Calculated properties

Calculations on Zn11SiSb10 [P1] with HSE06 yield a calculated E<sub>gap</sub> of 0.6 eV.